crystal; case; functional; remark; result
amorphous In-Ga oxide (In:Ga = 2:1); "In atom (neighbours O at 1.99, 2.06, 2.09, 2.22 and 2.52 Å; nearest metal Ga at 2.99 Å; 2.46 Å from the defect) at an O vacancy (charge +2; the missing O was bonded to 4 In; nearest metals In at 2.3 Å, In at 2.4 Å, In at 2.5 Å, In at 2.8 Å and In at 3.0 Å)"; LAK ΔSCF on r2SCAN geometries; "not checked against measurements; a learned potential made the glass; without the cell's charged background, about 0.2 eV higher per unit of positive charge"; XPS chemical shift ΔEb of the In 3d level relative to its mean in the defect-free film 0.53 eV
amorphous ternary oxide containing indium and gallium in a mole ratio of 3 to 1; "In atom (with a share of the trapped electrons; neighbours O at 2.15, 2.17, 2.21 and 2.27 Å; nearest metal In at 3.02 Å; 1.74 Å from the defect) at an O vacancy holding one H (charge -1; as H on metal; the missing O was bonded to 4 In; nearest metals In at 1.7 Å, In at 2.3 Å, In at 2.4 Å, In at 2.7 Å and In at 3.2 Å)"; LAK ΔSCF on r2SCAN geometries; "not checked against measurements; a learned potential made the glass; it may ionize in a larger cell; metals trap two of the electrons, and in HSE06 such forms are almost never as stable as charge +1; without the cell's charged background, about 0.2 eV higher per unit of positive charge"; XPS chemical shift ΔEb of the In 3d level relative to its mean in the defect-free film -0.61 eV
indium phosphide (InP); Cd substituting for In neighboring Se substituting for P, charge 0, atom: In with 3 P at 2.54 Å and 1 Se at 2.68 Å, 2.7 Å from the defect; HSE06 ΔSCF on r2SCAN geometries; "such values missed their lab check, which had only other elements; one k-point can split like atoms by about 0.3 eV"; ΔBE(In 3d) vs. defect-free bulk 0.29 eV
a-HfO2 on a-InGaZnO4; "In atom (bonded to 5 O at 2.06 to 2.44 Å and 1 F at 2.11 Å; bonded to the added F; 1.6 Å into the amorphous InGaZnO4 from the interface) at an O vacancy with added F (charge +1; 0.9 Å into the amorphous InGaZnO4 from the interface) in a stack"; HSE06 ΔSCF; "atoms' shifts narrowly missed their lab check; one small model of the interface; includes a wider rearrangement of the stack"; In 3d core-level shift (CLS) referenced to the same atom in the defect-free cell 0.22 eV
amorphous In-Ga-Zn oxide (In:Ga:Zn = 3:1:1); metal atom (of those within 4 Å) whose 1s level changes most at an O vacancy (charge +2); HSE06 ΔSCF on r2SCAN geometries; "not checked against measurements; a learned potential made the glass; without the cell's charged background, about 0.2 eV higher per unit of positive charge; some sites aren't minima in HSE06; some sites include a lasting rearrangement of the glass"; "In 3d XPS binding-energy shift from the element's average in the defect-free film (mean over 23 In-occupied sites) 0.54 eV; In 3d binding energy minus its mean value in the defect-free film (minimum over 23 In sites) 0.10 eV; ΔBE(In 3d) relative to the In mean in the defect-free film (max of 23 In sites) 1.04 eV; average In 3d chemical shift for indium bonded to 4 O (8 sites, relative to the mean indium binding energy in the defect-free film) 0.79 eV; average In 3d chemical shift for indium bonded to 5 O (14 sites, relative to the mean indium binding energy in the defect-free film) 0.38 eV"
a-In–Ga–Zn–O with cation ratio In:Ga:Zn = 1:3:6; "In atom (with a share of the trapped electrons; neighbours O at 2.06, 2.11 and 2.18 Å; nearest metal Ga at 2.63 Å; 1.62 Å from the defect) at an O vacancy (charge 0; the missing O was bonded to 1 In, 1 Ga and 2 Zn; nearest metals In at 1.6 Å, Ga at 1.9 Å, Zn at 2.1 Å, Zn at 2.1 Å and Zn at 3.5 Å)"; HSE06 ΔSCF on r2SCAN geometries; "not checked against measurements; a learned potential made the glass"; XPS chemical shift ΔEb of the In 3d level relative to its mean in the defect-free film 0.11 eV
amorphous In-Zn oxide (In:Zn = 2:1); "In atom (with a share of the trapped electrons; neighbours O at 2.12, 2.12 and 2.18 Å; nearest metal In at 2.85 Å; 3.11 Å from the defect) at interstitial H (charge -1; as a hydroxyl; nearest metals Zn at 2.4 Å, In at 2.5 Å, Zn at 2.6 Å, In at 2.8 Å and In at 3.1 Å)"; r2SCAN ΔSCF; "not checked against measurements; a learned potential made the glass; metals trap two of the electrons, and in HSE06 such forms are almost never as stable as charge +1; includes a lasting rearrangement of the glass; without the cell's charged background, about 0.2 eV higher per unit of positive charge"; XPS chemical shift ΔEb of the In 3d level relative to its mean in the defect-free film 0.02 eV
a-Al2O3 on a-InGaZnO4; "In atom (bonded to 5 O at 2.08 to 2.44 Å; 2.4 Å from the defect's centre; 6.0 Å into the amorphous InGaZnO4 from the other interface) at an O vacancy with added F (charge +1; 6.0 Å into the amorphous InGaZnO4 from the interface) in a stack"; PBEsol ΔSCF on HSE06 geometries; "atoms' shifts narrowly missed their lab check; one small model of the interface; includes a wider rearrangement of the stack"; "In 3d core-level shift (CLS) referenced to the same atom in the defect-free cell 0.25 eV; initial-state contribution to the In 3d core-level shift relative to the same atom without the defect 0.23 eV; final-state contribution to the In 3d core-level shift relative to the same atom without the defect 0.02 eV"
amorphous ternary oxide containing indium and zinc in a mole ratio of 1 to 1; "In atom (with a share of the trapped electrons; neighbours O at 2.08, 2.11, 2.45 and 2.55 Å; nearest metal Zn at 2.55 Å; 1.84 Å from the defect) at an O vacancy (charge 0; the missing O was bonded to 1 In and 2 Zn; nearest metals Zn at 1.7 Å, In at 1.8 Å, Zn at 2.3 Å, Zn at 3.4 Å and Zn at 3.5 Å)"; r2SCAN ΔSCF; "not checked against measurements; a learned potential made the glass; the structure isn't a minimum in HSE06"; XPS chemical shift ΔEb of the In 3d level relative to its mean in the defect-free film -0.55 eV
amorphous ternary oxide containing indium and gallium in a mole ratio of 1 to 5; "In atom (with a share of the trapped electrons; neighbours O at 2.16, 2.19, 2.48 and 2.56 Å; nearest metal Ga at 2.61 Å; 1.82 Å from the defect) at an O vacancy with one H 3.2 Å away (charge -1; as H on metal; the missing O was bonded to 3 Ga; the metals nearest to the vacant site are Ga at 1.6 Å, In at 1.8 Å, Ga at 2.1 Å, Ga at 3.1 Å and Ga at 3.4 Å)"; LAK ΔSCF on r2SCAN geometries; "not checked against measurements; a learned potential made the glass; metals trap two of the electrons, and in HSE06 such forms are almost never as stable as charge +1; without the cell's charged background, about 0.2 eV higher per unit of positive charge"; XPS chemical shift ΔEb of the In 3d level relative to its mean in the defect-free film -0.59 eV
amorphous In2O3; "In atom (neighbours O at 2.11, 2.13, 2.15, 2.19, 2.20 and 2.20 Å; nearest metal In at 3.18 Å; 2.55 Å from the defect) at interstitial H (charge +1; as a hydroxyl; nearest metals In at 2.5 Å, In at 2.6 Å, In at 2.6 Å, In at 3.0 Å and In at 3.4 Å)"; r2SCAN ΔSCF; "not checked against measurements; a learned potential made the glass; without the cell's charged background, about 0.2 eV higher per unit of positive charge"; XPS chemical shift ΔEb of the In 3d level relative to its mean in the defect-free film 0.21 eV
amorphous In-Ga-Zn oxide (In:Ga:Zn = 2:1:2); "In atom (neighbours O at 1.99, 2.02, 2.15 and 2.18 Å; nearest metal Zn at 3.09 Å; 1.69 Å from the defect) at an O vacancy (charge +2; the missing O was bonded to 2 In and 1 Zn; nearest metals In at 1.7 Å, In at 2.4 Å, Zn at 2.8 Å, Ga at 3.1 Å and Zn at 3.5 Å)"; r2SCAN ΔSCF; "not checked against measurements; a learned potential made the glass; without the cell's charged background, about 0.2 eV higher per unit of positive charge"; XPS chemical shift ΔEb of the In 3d level relative to its mean in the defect-free film 0.45 eV
a-HfO2 on a-In2O3; "In atom (bonded to 5 O at 2.07 to 2.43 Å; 2.5 Å from the defect's centre; 3.1 Å into the amorphous In2O3 from the interface) at an O vacancy (charge +2; 1.3 Å into the amorphous In2O3 from the interface) in a stack"; r2SCAN ΔSCF on HSE06 geometries; "atoms' shifts narrowly missed their lab check; one small model of the interface; includes a wider rearrangement of the stack"; In 3d core-level shift (CLS) referenced to the same atom in the defect-free cell 0.67 eV
zinc selenide (ZnSe); Al substituting for Zn neighboring In substituting for Zn, charge 0, atom: In with 4 Se at 2.67 to 3.35 Å, 1 Al at 2.76 Å and 2 Zn at 3.23 Å, part of the defect; HSE06 ΔSCF on r2SCAN geometries; such values missed their lab check, which had only other elements; In 3d core-level shift with respect to In_Zn in the +1 charge state -1.57 eV
amorphous In-Zn oxide (In:Zn = 1:2); "In atom (with a share of the trapped electrons; neighbours O at 2.15, 2.16, 2.21, 2.34 and 2.35 Å; nearest metal In at 2.86 Å; 2.86 Å from the defect) at interstitial H (charge -1; as a hydroxyl; nearest metals Zn at 2.2 Å, Zn at 2.2 Å, Zn at 2.6 Å, In at 2.7 Å and In at 2.9 Å)"; r2SCAN ΔSCF; "not checked against measurements; a learned potential made the glass; it may ionize in a larger cell; metals trap two of the electrons, and in HSE06 such forms are almost never as stable as charge +1; without the cell's charged background, about 0.2 eV higher per unit of positive charge"; XPS chemical shift ΔEb of the In 3d level relative to its mean in the defect-free film -0.40 eV
a-In–Ga–Zn–O with cation ratio In:Ga:Zn = 4:1:1; "In atom (with a share of the trapped electrons; neighbours O at 2.18, 2.22, 2.24 and 2.45 Å; nearest metal Ga at 2.68 Å; 1.72 Å from the defect) at an O vacancy holding one H (charge -1; as H on metal; the missing O was bonded to 1 In and 2 Ga; nearest metals Ga at 1.6 Å, In at 1.7 Å, Ga at 2.1 Å, In at 3.5 Å and In at 3.6 Å)"; HSE06 ΔSCF on r2SCAN geometries; "not checked against measurements; a learned potential made the glass; it may ionize in a larger cell; metals trap two of the electrons, and in HSE06 such forms are almost never as stable as charge +1; without the cell's charged background, about 0.2 eV higher per unit of positive charge"; XPS chemical shift ΔEb of the In 3d level relative to its mean in the defect-free film -0.37 eV
amorphous ternary oxide containing indium and gallium in a mole ratio of 1 to 2; "In atom (with a share of the trapped electrons; neighbours O at 2.11, 2.12, 2.24 and 2.24 Å; nearest metal Ga at 2.64 Å; 1.62 Å from the defect) at an O vacancy (charge 0; the missing O was bonded to 2 In and 1 Ga; nearest metals In at 1.6 Å, Ga at 1.8 Å, In at 2.7 Å, Ga at 3.0 Å and Ga at 3.3 Å)"; HSE06 ΔSCF on r2SCAN geometries; "not checked against measurements; a learned potential made the glass"; XPS chemical shift ΔEb of the In 3d level relative to its mean in the defect-free film -0.41 eV
amorphous In-Zn oxide (In:Zn = 5:1); "In atom (with a share of the trapped electrons; neighbours O at 2.13, 2.19 and 2.36 Å; nearest metal Zn at 2.66 Å; 3.1 Å from the defect) at interstitial H (charge -1; as a hydroxyl; nearest metals Zn at 2.3 Å, Zn at 2.6 Å, In at 2.7 Å, In at 2.7 Å and In at 3.0 Å)"; HSE06 ΔSCF on r2SCAN geometries; "not checked against measurements; a learned potential made the glass; it may ionize in a larger cell; metals trap two of the electrons, and in HSE06 such forms are almost never as stable as charge +1; includes a lasting rearrangement of the glass; without the cell's charged background, about 0.2 eV higher per unit of positive charge"; XPS chemical shift ΔEb of the In 3d level relative to its mean in the defect-free film -0.30 eV
a-In–Ga–Zn–O with cation ratio In:Ga:Zn = 1:2:1; "In atom (with a share of the trapped electrons; neighbours O at 2.21, 2.25, 2.30, 2.31 and 2.32 Å; nearest metal Ga at 2.75 Å; 1.69 Å from the defect) at an O vacancy with one H 2.3 Å away (charge -1; as H on metal; the missing O was bonded to 1 In, 2 Ga and 1 Zn; the metals nearest to the vacant site are Ga at 1.6 Å, In at 1.7 Å, Ga at 2.5 Å, Zn at 2.6 Å and In at 3.7 Å)"; LAK ΔSCF on r2SCAN geometries; "not checked against measurements; a learned potential made the glass; metals trap two of the electrons, and in HSE06 such forms are almost never as stable as charge +1; without the cell's charged background, about 0.2 eV higher per unit of positive charge"; XPS chemical shift ΔEb of the In 3d level relative to its mean in the defect-free film -0.41 eV
a-In–Ga–Zn–O with cation ratio In:Ga:Zn = 4:2:3; "In atom (with a share of the trapped electrons; neighbours O at 2.11, 2.12, 2.17 and 2.20 Å; nearest metal Zn at 2.60 Å; 2.17 Å from the defect) at an O vacancy with one H 3.7 Å away (charge -1; as H on metal; the missing O was bonded to 1 In, 1 Ga and 2 Zn; the metals nearest to the vacant site are Zn at 1.6 Å, In at 2.0 Å, In at 2.2 Å, Zn at 2.3 Å and Ga at 3.0 Å)"; HSE06 ΔSCF on r2SCAN geometries; "not checked against measurements; a learned potential made the glass; it may ionize in a larger cell; metals trap two of the electrons, and in HSE06 such forms are almost never as stable as charge +1; without the cell's charged background, about 0.2 eV higher per unit of positive charge"; XPS chemical shift ΔEb of the In 3d level relative to its mean in the defect-free film -0.09 eV
a-In–Ga–Zn–O with cation ratio In:Ga:Zn = 10:1:1; "In atom (with a share of the trapped electrons; neighbours O at 2.11, 2.12 and 2.14 Å; H at 2.25 Å; nearest metal In at 2.87 Å; 1.47 Å from the defect) at an O vacancy with one H 2.3 Å away (charge -1; as H on metal; the missing O was bonded to 3 In; the metals nearest to the vacant site are In at 1.5 Å, In at 1.9 Å, In at 2.3 Å, In at 3.1 Å and In at 3.5 Å)"; HSE06 ΔSCF on r2SCAN geometries; "not checked against measurements; a learned potential made the glass; it may ionize in a larger cell; metals trap two of the electrons, and in HSE06 such forms are almost never as stable as charge +1; without the cell's charged background, about 0.2 eV higher per unit of positive charge"; XPS chemical shift ΔEb of the In 3d level relative to its mean in the defect-free film -0.23 eV
a-HfO2 on a-In3GaZn2O8; "In atom (bonded to 5 O at 2.11 to 2.25 Å; 2.4 Å from the defect's centre; 0.1 Å into the amorphous In3GaZn2O8 from the interface) at an O vacancy (charge +2; 0.7 Å into the amorphous In3GaZn2O8 from the interface) in a stack"; PBEsol ΔSCF on HSE06 geometries; "atoms' shifts narrowly missed their lab check; one small model of the interface; not converged with the cell's size"; "ΔBE(In 3d) vs. the interior mean of defect-free amorphous In3GaZn2O8 0.93 eV; initial-state In 3d CLS vs. the mean line of the defect-free a-In3GaZn2O8 interior 1.01 eV"
amorphous In-Ga-Zn oxide (In:Ga:Zn = 2:3:1); "In atom (with a share of the trapped electrons; neighbours O at 2.09, 2.16, 2.27 and 2.50 Å; nearest metal In at 2.92 Å; 1.61 Å from the defect) at an O vacancy holding one H (charge -1; as H on metal; the missing O was bonded to 2 In and 2 Ga; nearest metals In at 1.6 Å, In at 2.1 Å, Ga at 2.2 Å, Ga at 2.3 Å and Zn at 3.4 Å)"; LAK ΔSCF on r2SCAN geometries; "not checked against measurements; a learned potential made the glass; metals trap two of the electrons, and in HSE06 such forms are almost never as stable as charge +1; without the cell's charged background, about 0.2 eV higher per unit of positive charge"; XPS chemical shift ΔEb of the In 3d level relative to its mean in the defect-free film -0.28 eV
amorphous ternary oxide containing indium and zinc in a mole ratio of 1 to 5; "In atom (with a share of the trapped electrons; neighbours O at 2.15, 2.22, 2.25 and 2.49 Å; nearest metal Zn at 2.61 Å; 2.44 Å from the defect) at an O vacancy holding one H (charge -1; as H on metal; the missing O was bonded to 2 In and 2 Zn; nearest metals Zn at 1.8 Å, In at 2.3 Å, In at 2.4 Å, Zn at 2.7 Å and Zn at 3.6 Å)"; HSE06 ΔSCF on r2SCAN geometries; "not checked against measurements; a learned potential made the glass; it may ionize in a larger cell; metals trap two of the electrons, and in HSE06 such forms are almost never as stable as charge +1; without the cell's charged background, about 0.2 eV higher per unit of positive charge"; XPS chemical shift ΔEb of the In 3d level relative to its mean in the defect-free film -0.63 eV
a-HfO2 on a-InGaZn4O7; "In atom (bonded to 5 O at 2.11 to 2.20 Å; 5.0 Å from the defect's centre; 2.9 Å into the amorphous InGaZn4O7 from the interface) at an O vacancy with added 2 H (charge +4; 2.0 Å into the amorphous InGaZn4O7 from the interface) in a stack"; HSE06 ΔSCF; "atoms' shifts narrowly missed their lab check; one small model of the interface; includes a wider rearrangement of the stack; the passivant doesn't stay bonded at the defect"; ΔBE(In 3d) vs. the interior mean of defect-free amorphous InGaZn4O7 0.93 eV
amorphous In-Ga-Zn oxide (In:Ga:Zn = 1:4:1); "In atom (neighbours O at 2.08, 2.11, 2.17, 2.28, 2.31 and 2.44 Å; nearest metal Zn at 3.14 Å), defect-free, quenched sample 7"; r2SCAN ΔSCF; "not checked against measurements; a learned potential made the glass"; XPS chemical shift ΔEb of the In 3d level relative to its mean in the defect-free film 0.10 eV
amorphous Al2O3 on amorphous InGa3Zn2O8; "In atom (bonded to 7 O at 2.19 to 2.47 Å; bonded to the added O; 5.4 Å into the amorphous InGa3Zn2O8 from the other interface) at interstitial O (charge -2; 6.5 Å into the amorphous InGa3Zn2O8 from the interface) in a stack"; r2SCAN ΔSCF on HSE06 geometries; "atoms' shifts narrowly missed their lab check; one small model of the interface; includes a wider rearrangement of the stack; atoms move off their sites"; In 3d core-level shift (CLS) referenced to the same atom in the defect-free cell -0.42 eV
amorphous Al2O3 on amorphous In3GaZn2O8; "In atom (bonded to 1 H at 2.05 Å and 5 O at 2.09 to 2.30 Å; bonded to the added H; 1.1 Å into the amorphous In3GaZn2O8 from the interface) at an O vacancy with added H (charge +1; 0.8 Å into the amorphous In3GaZn2O8 from the interface) in a stack"; PBEsol ΔSCF on HSE06 geometries; "atoms' shifts narrowly missed their lab check; one small model of the interface"; "ΔBE(In 3d) vs. the interior mean of defect-free amorphous In3GaZn2O8 0.70 eV; initial-state In 3d CLS vs. the mean line of the defect-free a-In3GaZn2O8 interior 0.67 eV; screening contribution to the In 3d binding-energy shift with respect to the average inside the a-In3GaZn2O8 without the defect 0.03 eV"
a-In–Ga–Zn–O with cation ratio In:Ga:Zn = 1:3:2; "In atom (with a share of the trapped electrons; neighbours O at 2.20, 2.23, 2.25 and 2.27 Å; nearest metal Ga at 2.69 Å; 4.38 Å from the defect) at interstitial H (charge -1; as a hydroxyl; nearest metals Ga at 2.4 Å, Ga at 2.7 Å, Ga at 2.7 Å, Zn at 2.7 Å and Zn at 2.7 Å)"; r2SCAN ΔSCF; "not checked against measurements; a learned potential made the glass; metals trap two of the electrons, and in HSE06 such forms are almost never as stable as charge +1; includes a lasting rearrangement of the glass; without the cell's charged background, about 0.2 eV higher per unit of positive charge"; XPS chemical shift ΔEb of the In 3d level relative to its mean in the defect-free film 0.03 eV
a-Al2O3 on a-InGaZn4O7; "In atom (bonded to 5 O at 2.05 to 2.15 Å; 2.3 Å from the defect's centre; 2.1 Å into the amorphous InGaZn4O7 from the interface) at an O vacancy (charge +2; 1.4 Å into the amorphous InGaZn4O7 from the interface) in a stack"; PBEsol ΔSCF on HSE06 geometries; "atoms' shifts narrowly missed their lab check; one small model of the interface"; "ΔBE(In 3d) vs. the interior mean of defect-free amorphous InGaZn4O7 0.37 eV; initial-state In 3d CLS vs. the mean line of the defect-free a-InGaZn4O7 interior 0.33 eV; screening contribution to the In 3d binding-energy shift with respect to the average inside the a-InGaZn4O7 without the defect 0.04 eV"
a-SiO2 on a-InGaZnO4; "In atom (bonded to 5 O at 2.02 to 2.15 Å; 4.2 Å from the defect's centre; 4.7 Å into the amorphous InGaZnO4 from the interface) at interstitial O (charge +1; spin moment 1 μB; 2.7 Å into the amorphous InGaZnO4 from the interface) in a stack"; HSE06 ΔSCF; "atoms' shifts narrowly missed their lab check; one small model of the interface; the mean of any spin-split line; includes a wider rearrangement of the stack"; ΔBE(In 3d) vs. the interior mean of defect-free amorphous InGaZnO4 0.04 eV
a-In–Ga–Zn–O with cation ratio In:Ga:Zn = 1:1:2; nearest metal to an H on metal at an O vacancy holding two H (charge 0); r2SCAN ΔSCF; "not checked against measurements; a learned potential made the glass; some sites include a lasting rearrangement of the glass"; "In 3d XPS binding-energy shift from the element's average in the defect-free film (mean over 7 In-occupied sites) 0.23 eV; In 3d binding energy minus its mean value in the defect-free film (minimum over 7 In sites) 0.12 eV; ΔBE(In 3d) relative to the In mean in the defect-free film (max of 7 In sites) 0.59 eV; 1-sigma scatter of the In 3d core-electron binding energy shift (ΔCEBE) across 7 sites where the atom concerned is indium 0.17 eV; Zn 2p XPS binding-energy shift from the element's average in the defect-free film (mean over 7 Zn-occupied sites) 0.09 eV; Zn 2p binding energy minus its mean value in the defect-free film (minimum over 7 Zn sites) -0.56 eV"